formula  symmetry  case  method  remark  result
tetragonal palladium germanide Pd8Ge(301) surface  No. 139  -  r2SCAN  on (301), next to Pd  energy barrier for H2S dissociation from the molecularly adsorbed state (r²SCAN) 0.12 eV; r2SCAN final-state (FS) energy of H2S split into neighbouring adsorbates -1.85 eV; r²SCAN transition state energy for dissociative chemisorption of H2S -0.707 eV
hexagonal Nb-Ni-Ga compound Nb2Ni3Ga(0001) surface  No. 194  -  r2SCAN  on (0001), next to Nb  energy barrier for H2S dissociation from the molecularly adsorbed state (r²SCAN) 0.13 eV; r²SCAN transition state energy for dissociative chemisorption of H2S -0.592 eV
hexagonal bismuth palladium telluride BiPd2Te2(0001) surface  No. 194  -  r2SCAN  on (0001), next to Te  energy barrier for H2S dissociation from the molecularly adsorbed state (r²SCAN) 1.21 eV; dissociative adsorption barrier of gas-phase H2S (r2SCAN) 1.13 eV; r2SCAN final-state (FS) energy of H2S split into neighbouring adsorbates 1.08 eV; r²SCAN transition state energy for dissociative chemisorption of H2S 1.129 eV
YNiSi2  Cmcm  (131) surface  r2SCAN  on (131), S next to Y, H to Ni and Y  energy barrier for H2S dissociation from the molecularly adsorbed state (r²SCAN) 0.18 eV; r²SCAN transition state energy for dissociative chemisorption of H2S -0.585 eV